With r²SCAN+rVV10, we obtain for a two-dimensional structure of ZrSnSe₄ in C2/m, #12 (1L nanosheet) a density of states within about 0.2 eV of the Fermi level of 0.145 states/eV per atom.
With PET-OMat-S (machine-learned potential), we obtain for BaMnCoP2 in I-4m2 an energy of formation of -0.85 eV per atom.